Simulation summary

With PBEsol (partly with r2SCAN force constants) + T-matrix and Boltzmann transport, we obtain for B replacing Si (B<sub>Si</sub>) in β-silicon nitride (neutral defect, S = 1/2, concentration 1 × 10²⁰ cm⁻³, directionally averaged) (remark: the same calculation in r2SCAN missed its lab check; leaves out scattering by the defect's spin or reorientation; this method makes the pure crystal's conductivity far too high; sensitive to a small gap between the defect's levels) a κ<sub>L</sub> (300 K, defect mass perturbation only) of 147 W m⁻¹ K⁻¹ and a phonon thermal conductivity at 300 K with defect-induced force-constant changes but no mass difference of 118 W m⁻¹ K⁻¹.
With r2SCAN meta-GGA, we obtain for the complex formed by Mg replacing In and Mo replacing In (Mg<sub>In</sub>–Mo<sub>In</sub>) in bixbyite indium oxide (lowest formation energy configuration for each q) (remark: not checked against measurements) a (+2/+1) defect level above the top of the valence band of 1.43 eV, a pressure coefficient of ε(+2/+1) − E<sub>V</sub> of -12 meV/GPa and a pressure coefficient of E<sub>C</sub> − ε(+2/+1) of 45 meV/GPa.
With RPBE at r2SCAN's lattice, we obtain for C replacing Al (C<sub>Al</sub>) in aluminum nitride (charge 0, Cs symmetry, local vibrational mode: the 2nd highest of 3) an ω<sub>harm</sub> of 973 cm⁻¹.
With HSE06 hybrid DFT, we obtain for Mn on Ti's site in rutile TiO2 [P42/mnm] (charge -1, spin 2, about D2h symmetry, nucleus: O with 2 Ti at 1.89 to 1.98 Å and 1 Mn at 1.95 Å, 1.95 Å from the atom with the most spin, mean of 4 alike) a ¹⁷O A<sub>iso</sub> of -0.67 MHz, an anisotropic ¹⁷O hyperfine coupling constant b (A∥ = a + 2b) of 1.53 MHz, a quadrupolar coupling constant χ of oxygen-17 of -2.90 MHz, a η<sub>Q</sub> of 0.86, an integrated spin magnetization in the atom's Voronoi volume of 0.003 electrons and a N<sub>p</sub>↑ − N<sub>p</sub>↓ in the atom's PAW sphere of -0.014 electrons.
Calculations on vacancy-mediated vanadium diffusion in trigonal tantalum hemicarbide [P-3m1] (on the Ta sublattice, in a pair with one Ta vacancy) with RPBE on r2SCAN geometries (remark: not checked against measurements; activation energies built on it missed their lab check) yield an E<sub>m</sub> in the (001) plane of 3.17 eV, an upper bound on the migration barrier for three-dimensional diffusion of 4.56 eV and an energy of the highest solute–vacancy exchange transition state above the lowest-energy solute–vacancy pair of 2.96 eV.
With RPBE//rev-vdW-DF2, we obtain for the reaction SiH2Cl2* → SiHCl2* + H* on Si-terminated NbSi2(10-12) precovered with 16.3 F per nm² (1.53 nm² cell) (remark: the surface itself rearranges; the layer rearranges into a lower form than its reference; it may split as it lands; the layer has a lower arrangement that the search missed; counts from the reactant's rearranged layer; may include a further rebuilding of the surface; no saddle, and the path may rise further; the reactant is unbound in this method, so this means little; the top lies below the separated reactants or products) an E<sub>a</sub> along the proposed path (from the adsorbed reactant) of 1.22 eV.
With r2SCAN ΔSCF on HSE06 geometries, we obtain for a C atom (bonded to 2 H at 1.08 to 1.09 Å and 2 Si at 1.95 to 1.98 Å; bonded to the added H; 0.7 Å into the amorphous SiO2 from the interface at the Si face (0001) of 4H-SiC) at interstitial H (charge 0; spin moment 1 μB; 1.2 Å into the amorphous SiO2 from the interface at the Si face (0001) of 4H-SiC) in a stack of SiO<sub>2</sub>/4H-SiC (polar faces) (remark: atoms' shifts narrowly missed their lab check; one small model of the interface; the mean of any spin-split line) a C 1s core-level shift relative to the same atom in the defect-free structure of -0.14 eV.
Calculations on As on N's site next to B on Ga's site in wurtzite GaN [P63mc] (charge +4, C1 symmetry, local vibrational mode: the 3rd highest of 5 found about its light atoms, mostly of atoms other than the defect's B) with PBEsol at r2SCAN's lattice (remark: further local modes may be missing; may lie within the host's longitudinal optical band) yield an ω<sub>harm</sub> of 729 cm⁻¹.
With r2SCAN + one-dimensional multiphonon theory with HSE06 coupling, we obtain for F replacing As (F<sub>As</sub>) in gallium arsenide (spin-polarized, total moment 0 μB at charge state +2 and 1 μB at charge state +1) (remark: one charge is never the lowest (negative U); other routes probably dominate; such values missed their lab check badly, and real capture can be far faster) an electron trapping cross-section at 300 K, direct multiphonon mechanism, trap charge +2 before capture of 2.7e-13 cm².
Calculations on the complex formed by S on a lattice site and S on a lattice site (S<sub>Si</sub>–S<sub>Si</sub>) in silicon (charge +1, spin 1/2, about D3d symmetry, nucleus: Si with 4 Si at 2.35 to 2.37 Å, 2.36 Å from the atom with the most spin, mean of 12 alike) with HSE06 hybrid DFT (remark: probably depends on the cell's size; sensitive to the k-mesh) yield an integrated spin magnetization in the atom's Voronoi volume of 0.010 electrons, a N<sub>p</sub>↑ − N<sub>p</sub>↓ in the atom's PAW sphere of -0.001 electrons and a d-projected spin magnetization within the atom's PAW sphere of 0.001 electrons.
With DD-PBE0 + transition-state theory with r2SCAN prefactors, we obtain for F at an interstitial site in amorphous In-Ga-Zn oxide (In:Ga:Zn = 2:2:1 at. ratio) (averaged across sites) (remark: a learned potential made the glass; not checked against measurements; a lower hop is often missed; one hop doesn't show how mobile it is) a log10 of the lowest-barrier hop rate per second, charge -1, F moving to another site, at 100 °C of 1.0, a log10 of the lowest-barrier hop rate per second, charge -1, F moving to another site, at 250 °C of 4.3 and a log10 of the lowest-barrier hop rate per second, charge -1, F moving to another site, at 400 °C of 6.2.
With PBEsol on r2SCAN geometries, we obtain for Ru replacing Si (Ru<sub>Si</sub>) in orthorhombic titanium disilicide [Cmcm] (lowest-energy inequivalent site, rich limits bounded by the elemental phases or spontaneous vacancy formation, competing compounds not considered) (remark: not checked against measurements) a Ru impurity formation energy in the Ti-rich limit, referenced to bulk Ru of -0.80 eV and a Ru impurity formation energy in the Si-rich limit, referenced to bulk Ru of 0.21 eV.
With HSE06 (relaxed in HSE06), we obtain for V_OH defect (one H inside an O vacancy) in a-Al-Sn-Zn-O with Al:Sn:Zn = 1:2:4 (mean across sites, E<sub>F</sub> at CBM, reservoirs ½O<sub>2</sub> and ½H<sub>2</sub>) (remark: a learned potential made the glass; not checked against measurements; some of its traps are shallow in r2SCAN, and may ionise in a larger cell; at some sites another trap is over 1 eV lower) a charged-state formation energy (q = -1) of 3.74 eV.
Calculations on the gas-phase oxidative addition RuCl2(CO)2 + SiH2Cl2 → Ru(SiH2Cl)Cl3(CO)2 with transition-state theory with Eckart tunneling on ωB97M-V//ωB97X-D3(BJ) (ωB97X-V for some structures) (remark: this method missed its lab check on rates; a lower saddle may exist; needs a change of spin, so may be far slower; may be far slower at low pressure; a path in another spin may be far faster) yield a triplet-channel log_10(reaction probability per collision) at 100 °C and p → ∞ of -24.9, a triplet-channel log_10(reaction probability per collision) at 200 °C and p → ∞ of -20.7, a triplet-channel log_10(reaction probability per collision) at 300 °C and p → ∞ of -17.9 and a triplet-channel log_10(reaction probability per collision) at 400 °C and p → ∞ of -15.9.
With transition-state theory on RPBE, we obtain for an individual Cu adatom at the Ni(111) B-step with triangular microfacets (remark: the same calculation in r2SCAN+rVV10 missed its lab check on barriers; the prefactor is assumed, and may be tenfold off) a per-path rate constant for interlayer exchange down the step at 25 °C of 230000 s⁻¹, a per-path rate constant for interlayer exchange down the step at 100 °C of 5.6e+06 s⁻¹, a per-path rate constant for interlayer exchange down the step at 250 °C of 2.1e+08 s⁻¹ and a per-path rate constant for interlayer exchange down the step at 400 °C of 1.6e+09 s⁻¹.
Calculations on W interstitial in hydrogenated amorphous silicon carbonitride (a-SiCN:H, 39 at.% H) (net charge +3, Fermi energy at midgap, cell average over ground-state sites) with r2SCAN meta-GGA (remark: not checked against measurements; the glass is a bond-switching model; the glass settled further in some cells) yield a dissolution energy relative to bulk W of 8.66 eV and a solution energy relative to a free tungsten atom of 0.73 eV.
Calculations on the band of the O-H stretch of weakly hydrogen-bonded OH bonded to Si (the higher in wavenumber of 2 such; one mode per cell) at the reacting site after the step O-Hf(C5H5)(OH)2* + H2O → O-Hf(OH)3* + CpH (earlier: HfCp(NMe2)3 binds at O-H and loses NMe2 as HNMe2, then H2O replaces the grafted group's NMe2 with OH, releasing HNMe2 (twice)) on hydroxylated α-cristobalite SiO<sub>2</sub>(101) (single silanols, 4.9 OH/nm²) (1.6 nm² supercell) with DFT (PBEsol) (remark: such values missed their lab check in r2SCAN+rVV10; the product may have lower forms) yield a harmonic vibrational wavenumber ν̃ of 3593 cm⁻¹.
With r2SCAN on r2SCAN+rVV10 geometries, we obtain for an O atom (in C5MoO5; bonded to C; one of 5 alike) of reacted Mo(CO)6 (split into C5MoO5 (on Cu) and CO (on Cu)) on uncovered (100) face of copper (surface coverage 0.99 nm⁻²) (remark: other products may be lower) a ground-state QTAIM charge of O of -1.15 e, a Bader charge of O with the core hole (hole charge included) of -0.74 e, a gain in QTAIM electron population of the adsorbate due to the core hole (exaggerates the charge transfer) of 0.82 and a highest minus lowest initial-state O 1s core-level shift (CLS) among like atoms of 0.15 eV.
Calculations on substitutional K on the Ta site in amorphous Ru<sub>37</sub>Ta<sub>37</sub>N<sub>26</sub> (arithmetic mean over sites) with PBEsol on r2SCAN geometries (remark: not checked against measurements; a learned potential made the glass; only 2 sites gave a value) yield an energy of substitution with K and Ta chemical potentials taken from the bulk elements of 3.53 eV.
Calculations on the metal atom (of those within 4 Å) whose 1s level changes most at an O vacancy (charge +2) in amorphous InGaZnO<sub>4</sub> with HSE06 ΔSCF on r2SCAN geometries (remark: not checked against measurements; a learned potential made the glass; without the cell's charged background, about 0.2 eV higher per unit of positive charge; some sites include a lasting rearrangement of the glass) yield a ΔE<sub>B</sub>(Zn 2p) relative to the Zn average in the defect-free film (mean of the 23 sites coordinated to 4 O) of 0.38 eV.
Calculations on P on Ge's site next to Sb on Si's site in zinc-blende SiGe [F-43m] (an ordered alloy, charge +1, spin 1/2, about C3v symmetry, nucleus: Si with 4 Ge at 2.40 Å, 10.25 Å from the atom with the most spin, mean of 3 alike) with DD-PBE0 on HSE06 geometries yield an integrated spin magnetization in the atom's Voronoi volume of 0.009 electrons.
With RPBE//rev-vdW-DF2, we obtain for AlH(CH<sub>3</sub>)<sub>2</sub> adsorbed on an aluminum-terminated Al<sub>3</sub>Ta(110) slab precovered with 5.7 iodine atoms per nm² (1.4 nm² surface supercell) (remark: the same calculation in rev-vdW-DF2 missed its lab check on clean surfaces; an adsorbed state may be short-lived) a binding energy to the surface (negative if bound) of -0.45 eV.
Calculations on an ordered monolayer of the carboxylic acid C12H24O3 (R-COOH → RCOO* + H*, R = 11-hydroxyundecyl, H* on a surface anion) on clean wurtzite ZnO(10-10) slab (3.98 × 10¹⁴ molecules/cm², 2 per cell) with rev-vdW-DF2 (remark: this kind of calculation missed its lab check; such tilts were far too large) yield an average inclination of the tails to the substrate normal of 48 °.
With r2SCAN meta-GGA, we obtain for Ni on Al's site in GaAl3P4 [P-43m] (an ordered alloy) (remark: this charge state isn't settled) a distance between Ni and its nearest neighbor P in the +1 charge state of 2.24 Å and an off-center displacement of Ni (charge state +1) of 0.01 Å.
Calculations on a surface Zr atom (bonded to 6 O; 0.9 Å below the adsorbate-free surface's top heavy atom) beside reacted acetylacetone (enol) (split into C5H7O2 (on Zr) and H (on O)) on clean (001)-oriented monoclinic ZrO<sub>2</sub> surface (surface coverage 0.93 nm⁻²) with r2SCAN ΔSCF on r2SCAN+rVV10 geometries (remark: its lab check passed, but had no case like this; the surface is metastable, as it has a lower form; other products may be lower; less sure for a transition metal in a compound) yield a ΔBE(Zr 3d5/2) vs. the substrate peak of -0.07 eV, an initial-state part of BE(Zr 3d5/2) − BE(substrate Zr 3d5/2) of -0.20 eV and a final-state contribution to the Zr 3d5/2 core-level shift relative to the substrate peak of 0.13 eV.
Calculations on the reaction Hdmap* → dmap* + H* on Al/Cu-terminated θ-CuAl2(101) (Hdmap: 1-dimethylamino-2-propanol, dmap: 1-dimethylamino-2-propoxide) with harmonic transition-state theory on r2SCAN+rVV10//rev-vdW-DF2 (remark: the same calculation in rev-vdW-DF2 missed its lab check on barriers) yield a log10 k<sub>fwd</sub> (s⁻¹) at 200 °C of 10.6, a log10 k<sub>fwd</sub> (s⁻¹) at 300 °C of 11.0, a log10 k<sub>fwd</sub> (s⁻¹) at 400 °C of 11.4, a common logarithm of the rate constant of the back reaction in s⁻¹ per site, at 300 °C and unit coverages of 1.5 and a reactive sticking coefficient at 300 °C (log10) of 0.0.
With ωB97X-D3(BJ), we obtain for the gas-phase ligand exchange Ni(acac)2 + AlI3 → Ni(acac)I + Al(acac)I2 (acac: acetylacetonate) (remark: a ground state's spin is unsure) a 298 K reaction entropy at 1 bar of 3.6 J/(mol K) and a change in zero-point energy on reaction of 2.5 kJ mol⁻¹.
Calculations on Al on Ga's site near the interface of Al2O3 on GaN(0001) (3.5 Å into the GaN from interface 1, the Ga face, (0001), of GaN against Al2O3, at a site bonded to 4 N) with HISS (remark: one site in one model; shallow levels aren't counted) yield a defect charge q stable over the whole GaN bandgap of 0.00 e.
Calculations on cyclo[C(CH<sub>3</sub>)(SiH<sub>3</sub>)CHCHCHCH]* → cyclo[C(CH<sub>3</sub>)(SiH<sub>2</sub>)CHCHCHCH]* + H* on the Si-terminated ZrSi<sub>2</sub>(021) surface (axes c < a < b) with rev-vdW-DF2 yield a transition-state Si–H bond length for the bond being broken of 2.23 Å, a ν‡ (magnitude of the imaginary frequency, fixed slab) of 257 cm⁻¹, a net Bader charge of the adsorbate at the transition state of -1.80 e and a zero-point energy correction to the forward activation energy of -0.07 eV.
Calculations on Lu replacing Hf (Lu<sub>Hf</sub>) in monoclinic hafnium oxide [P2<sub>1</sub>/c] (charge +1, spin 1, about C1 symmetry, nucleus: Hf with 7 O at 2.04 to 2.23 Å, 2.14 Å from the atom with the most spin) with HSE06 hybrid DFT (remark: a lower, rearranged state exists; the isotropic part lacks core polarization) yield a hafnium-177 hyperfine interaction tensor eigenvalue closest to zero of -8.92 MHz, an intermediate-magnitude principal value of the ¹⁷⁷Hf hyperfine tensor of -9.50 MHz and a ¹⁷⁷Hf A-tensor eigenvalue of largest magnitude of -10.4 MHz.
With HSE06 hybrid DFT, we obtain for the complex formed by La replacing Zr and an O monovacancy (La<sub>Zr</sub>–V<sub>O</sub>) in ordered Hf<sub>0.5</sub>Zr<sub>0.5</sub>O<sub>2</sub> [Pc] (O site, 1 Hf + 2 Zr neighbours at a mean 2.11 Å, net moment 0 μB at charge +1 and 1 μB at charge 0) a generalised configuration coordinate offset ΔQ between the +1 and 0 charge states of 2.90 amu^½ Å and a largest atomic displacement between the +1 and 0 charge states of 0.28 Å.
Calculations on the gas-phase dissociative electron attachment e⁻ + Y(OH)(OiPr)2 → Y(OH)(OiPr)⁻ + OiPr with PBE0-D3(BJ)//ωB97X-D3(BJ) (remark: not checked against measurements) yield a reaction threshold energy from thermochemistry at 0 K of 3.91 eV.